near-interface N_O in an a-Al2O3/a-InGaZn4O7 stack (0.0 Å into the amorphous Al2O3 from interface 1, at a site bonded to 2 Al + 2 Zn, Fermi level at the VBM of amorphous InGaZn4O7, against N2 molecules and O2 molecules) was studied in HSE06 (remark: one site in one model; not checked against measurements), where its formation energy (q = 0) equals 5.09 eV and its formation energy (q = -1) equals 6.48 eV.
Within RPBE//rev-vdW-DF2, dmap adsorbed on Al/Ni-terminated NiAl(110) precovered with 5.3 Al(CH3) per nm² (0.94 nm² cell, dmap: 1-dimethylamino-2-propoxide) (remark: the same calculation in rev-vdW-DF2 missed its lab check on clean surfaces; an adsorbed state may be short-lived) is found to have an E_f (vs. CH4(g), H2O(g), NH3(g), H2(g)) of 6.92 eV and an E_ads − E_ads(clean surface), positive if weaker of 1.37 eV.
Ru(Me-amd)2 adsorbed on Al/Ru-terminated RuAl(110) (Me-amd: N,N'-dimethylacetamidinate) was studied in rev-vdW-DF2 (remark: this method missed its lab check), where its formation energy referenced to solid Ru and gas-phase CH4, NH3 and H2 equals 6.40 eV.
oxygen interstitial close to the amorphous HfO2/amorphous InGa3Zn2O8 interface (0.3 Å into the amorphous InGa3Zn2O8 from interface 1, bonded to 1 O + 2 Zn at charge +1, bonded to 2 Hf + 2 Zn at charge -2, Fermi level at the VBM of amorphous InGa3Zn2O8, against O2 molecules) was studied in HSE06 (remark: one site in one model; includes a wider rearrangement of the stack; not checked against measurements), where its formation energy (q = -1) equals 3.09 eV and its formation energy (q = -2) equals 4.62 eV.
N on O's site in amorphous Ga-Zn oxide (Ga:Zn = 2:1) (at an O site originally bonded to Ga at 1.83 Å, Ga at 1.84 Å, Zn at 2.02 Å, Fermi level at the conduction band minimum, against ½N2 and ½O2) was studied in DD-PBE0 (remark: a learned potential made the glass; not checked against measurements, and a related check on crystals missed; a single hole may be bound too weakly; one site in one model), where its defect formation energy, q = 0 equals 4.59 eV.
Within HSE06, near-interface N_O in an a-Al2O3/a-In3GaZn2O8 stack (6.9 Å into the amorphous In3GaZn2O8 from interface 1, at a site bonded to 1 Ga + 1 In + 2 Zn, Fermi level at the VBM of amorphous In3GaZn2O8, against N2 molecules and O2 molecules) (remark: one site in one model; includes a wider rearrangement of the stack; not converged with the cell's size; its depth differs with its charge; not checked against measurements) is found to have a formation energy (q = +4) of -2.82 eV.
Within RPBE//rev-vdW-DF2, CHOH adsorbed on the (211) face of iridium with an existing adlayer of 1.6 EtCp/nm² (surface cell area 1.82 nm²) (remark: the same calculation in rev-vdW-DF2 missed its lab check on clean surfaces) is found to have a formation energy relative to CH4(g), H2O(g) and H2(g) of 1.13 eV.
Within rev-vdW-DF2, cyclo[C(CC)CHCHCHCH] coadsorbed with 10.7 preadsorbed O atoms per nm² on Mo(110) (surface cell area 1.12 nm²) (remark: this method missed its lab check on clean surfaces; the layer rearranges into a higher form than its reference, and a lower one may exist; the layer has a lower arrangement that the search missed) is found to have a formation energy ΔE_f with respect to gaseous CH4 and H2 of 8.16 eV and an E_ads − E_ads(clean surface), positive if weaker of 2.40 eV.
SiHCl2 adsorbed on silicon-terminated PtSi(011) (lattice axes b < a < c) with a precoverage of 6.3 Cl per nm² (surface cell area 1.58 nm²) was studied in optB88-vdW//rev-vdW-DF2 (remark: the same calculation in rev-vdW-DF2 missed its lab check on clean surfaces), where its formation energy relative to HCl(g), SiH4(g) and H2(g) equals -1.84 eV and its E_ads − E_ads(clean surface), positive if weaker equals 0.88 eV.
Rh(CO) adsorbed on Si-terminated MnP-type RhSi(011) (axes b < a < c) precovered with 2.5 Cl per nm² (1.58 nm² cell) was studied in rev-vdW-DF2 (remark: this method missed its lab check on clean surfaces), where its formation energy referenced to solid Rh and gas-phase CH4, H2O and H2 equals 1.27 eV and its E_ads − E_ads(clean surface), positive if weaker equals -0.06 eV.
Within optB88-vdW//rev-vdW-DF2, NH2NH adsorbed on the (10-15) face of ruthenium with an existing adlayer of 1.8 EtCp/nm² (surface cell area 1.69 nm²) (remark: the same calculation in rev-vdW-DF2 missed its lab check on clean surfaces) is found to have a formation energy ΔE_f with respect to gaseous NH3 and H2 of 0.18 eV.
Zn on Hf's site near the interface of amorphous HfO2 on amorphous InGaZn4O7 (1.0 Å into the amorphous HfO2 from interface 2, at a site bonded to 7 O, Fermi level at the VBM of amorphous InGaZn4O7, against hcp Zn and hcp Hf) was studied in HISS (remark: one site in one model; includes a wider rearrangement of the stack; not converged with the cell's size; a hybrid's energy for a metal is a doubtful reference; not checked against measurements), where its formation energy (q = +2) equals 5.75 eV.
a single F-for-O substitution in an amorphous oxide with cation composition In:Ga:Zn = 2:3:1 (site: O, original coordination: 2 Ga (1.86, 1.87 Å) + 1 In (2.30 Å), Fermi level: CBM, reference states: ½F2 and ½O2) was studied in HISS (remark: a learned potential made the glass; not checked against measurements; one site in one model; includes a lasting rearrangement of the glass), where its defect formation energy, q = +1 equals -0.38 eV.
Within HSE06, a near-interface V_Ga at HfO2/GaN(0001) (Ga-polar (0001) GaN/HfO2 interface 1, 6.1 Å deep in GaN, 4 N neighbours, E_F = E_VBM(GaN), referenced to α-Ga) (remark: one site in one model; a hybrid's energy for a metal is a doubtful reference; not checked against measurements) is found to have a formation energy (q = 0) of 7.84 eV, a formation energy (q = -1) of 9.19 eV and a formation energy (q = -2) of 10.92 eV.
Within RPBE//rev-vdW-DF2, Ir(CH2CHCH2) adsorbed on the AlCl-precovered (5.9 nm⁻²), Al/Ir-terminated IrAl(110) surface (surface cell area 1.02 nm²) (remark: the same calculation in rev-vdW-DF2 missed its lab check on clean surfaces; an adsorbed state may be short-lived) is found to have a formation energy referenced to solid Ir and gas-phase CH4 and H2 of 3.13 eV and an E_ads − E_ads(clean surface), positive if weaker of -0.58 eV.
SiHCl2 adsorbed on silicon-terminated IrSi(011) (lattice axes b < a < c) with a precoverage of 8.9 Cl per nm² (surface cell area 1.57 nm²) was studied in optB88-vdW//rev-vdW-DF2 (remark: the same calculation in rev-vdW-DF2 missed its lab check on clean surfaces; the layer rearranges into a higher form than its reference, and a lower one may exist; an adsorbed state may be short-lived), where its formation energy relative to HCl(g), SiH4(g) and H2(g) equals -1.98 eV and its E_ads − E_ads(clean surface), positive if weaker equals 1.25 eV.
Ga vacancy point defect near the junction of GaN(0001) and Al0.25Ga0.75N lattice-coherent with it in the plane (Ga-polar (0001) GaN/Al0.25Ga0.75N interface 1, 3.6 Å deep in GaN, 4 N neighbours, E_F = E_VBM(GaN), referenced to α-Ga) was studied in r²SCAN (remark: one site in one model; the defect moves or rebonds away from this site; includes a wider rearrangement of the stack; not checked against measurements), where its formation energy (q = +4) equals 7.48 eV.
C occupying one Si site near the interface between (0001)-oriented 4H-SiC and its Al2O3 overlayer (3.4 Å into the 4H-SiC from interface 1, the Si face, (0001), of 4H-SiC against Al2O3, at a site bonded to 4 C, Fermi level at the VBM of 4H-SiC, against graphite and Si) was studied in r²SCAN (remark: one site in one model; not checked against measurements), where its formation energy (q = +1) equals 4.49 eV, its formation energy (q = 0) equals 3.99 eV, its formation energy (q = -1) equals 7.02 eV and its formation energy (q = -2) equals 9.80 eV.
a-Al2O3/a-SiO2 interface with a nearby oxygen vacancy (3.2 Å into a-Al2O3 from interface 2, 3 Al neighbors (E_F = E_VBM of a-Al2O3, μ set by O2 molecules)) was studied in r²SCAN (remark: one site in one model; not converged with the cell's size; an unsure charge correction; a lower structure may be missing; not checked against measurements), where its formation energy (q = +2) equals 0.85 eV.
CH2CCH adsorbed on Hf/N-terminated HfN(100) was studied in rev-vdW-DF2 (remark: this method missed its lab check), where its formation energy ΔE_f with respect to gaseous CH4 and H2 equals 3.27 eV.
Al(CH3)F* on Pt(111) was studied in rev-vdW-DF2 (remark: this method missed its lab check; a bond is so stretched that an adsorbate may be little more than its pieces; some starts fell apart, so it may be short-lived), where its formation energy referenced to solid Al and gas-phase CH4, HF and H2 equals -3.12 eV.
Within HSE06, a Ge vacancy near the interface of a pseudomorphic Ge layer grown on Si(001) (at a depth of 8.0 Å in the Ge from interface 1, site bound to 4 Ge, Fermi energy at the Ge valence band edge, Ge as reference state) (remark: one site in one model; not checked against measurements) is found to have a formation energy (q = 0) of 1.68 eV, a formation energy (q = -1) of 1.76 eV and a formation energy (q = -2) of 2.03 eV.
Within r²SCAN, C on Si's site near the interface of pseudomorphic Si0.75Ge0.25 on Si(001) (2.1 Å into the Si0.75Ge0.25 from interface 1, at a site bonded to 4 Si, Fermi level at the VBM of Si0.75Ge0.25, against graphite and Si) (remark: one site in one model; not checked against measurements) is found to have a formation energy (q = 0) of 1.47 eV.
N on O's site near the interface of Al2SiO5 on GaN(0001) (0.8 Å into the amorphous Al2SiO5 from interface 1, the Ga face, (0001), of GaN against Al2SiO5, at a site bonded to 2 Al + 1 Ga, Fermi level at the VBM of GaN, against N2 molecules and O2 molecules) was studied in HISS (remark: one site in one model; not converged with the cell's size; not checked against measurements), where its formation energy (q = +3) equals 1.81 eV, its formation energy (q = +2) equals 1.90 eV and its formation energy (q = +1) equals 4.13 eV.
Within HISS, interstitially incorporated C close to where the SiO2 film meets the 4H-SiC(1-100) substrate (1.0 Å into the amorphous SiO2 from interface 2, bonded to 1 C + 3 Si at charge +2, bonded to 1 C + 2 Si at charge -2, Fermi level at the VBM of 4H-SiC, against graphite) (remark: one site in one model; not checked against measurements) is found to have a formation energy (q = +1) of 0.82 eV and a formation energy (q = -1) of 5.64 eV.
Within HISS, interstitial N near the interface of amorphous SiO2 on amorphous InGaZnO4 (1.8 Å into the amorphous InGaZnO4 from interface 2, bonded to 1 Ga + 2 O at charge +3, bonded to 1 In + 1 O + 1 Si + 1 Zn at charge -1, Fermi level at the VBM of amorphous InGaZnO4, against N2 molecules) (remark: one site in one model; includes a wider rearrangement of the stack; its depth differs with its charge; not checked against measurements) is found to have a formation energy (q = -1) of 7.08 eV.
SiBr2Cl adsorbed on Si-terminated Mo3Si(110) precovered with 11.8 O per nm² (1.35 nm² cell) was studied in optB88-vdW//rev-vdW-DF2 (remark: the same calculation in rev-vdW-DF2 missed its lab check on clean surfaces; the surface itself rearranges; the layer rearranges into a higher form than its reference, and a lower one may exist; the layer has a lower arrangement that the search missed), where its E_f (vs. HCl(g), SiH4(g), HBr(g), H2(g)) equals -3.45 eV and its E_ads − E_ads(clean surface), positive if weaker equals 0.60 eV.
Within RPBE//rev-vdW-DF2, Zr(CH3)I3/D0_23-ZrAl3(110) (Al-terminated) (remark: the same calculation in rev-vdW-DF2 missed its lab check) is found to have a formation energy referenced to solid Zr and gas-phase CH4, HI and H2 of -4.33 eV.
atomic Cu adsorbed on Al/Cu-terminated η2-CuAl(001) (axes b < c < a) was studied in optB88-vdW//rev-vdW-DF2 (remark: the same calculation in rev-vdW-DF2 missed its lab check), where its formation energy relative to Cu(s) equals 0.50 eV.
SiHCl2 adsorbed at Co/Si-terminated CoSi(100) with 1.3 nm⁻² of pre-adsorbed iPr-amd (1.56 nm² cell, iPr-amd: N,N'-diisopropylacetamidinate) was studied in RPBE//rev-vdW-DF2 (remark: the same calculation in rev-vdW-DF2 missed its lab check on clean surfaces), where its formation energy relative to HCl(g), SiH4(g) and H2(g) equals -1.85 eV.
H_i near the Al2O3/InAs(001) interface with In termination (7.1 Å into the InAs from interface 1, the upper cation-terminated (001) face of InAs against Al2O3, bonded to 1 As at charge +1, bonded to 1 In at charge -1, Fermi level at the VBM of InAs, against H2 molecules) was studied in HISS (remark: one site in one model; not checked against measurements), where its formation energy (q = +1) equals 0.33 eV and its formation energy (q = 0) equals 1.90 eV.
Within HSE06, V_O in amorphous In-Ti-O (In:Ti = 5:1 at. ratio) (averaged over 4 sites with 4 In neighbours around the O site, E_F at the CBM, relative to ½O2) (remark: a learned potential made the glass; not checked against measurements; single trapped electrons weren't searched, and may be lower in hybrids; some of its traps are shallow in r2SCAN, and may ionise in a larger cell) is found to have a defect formation energy, q = 0 of 3.10 eV.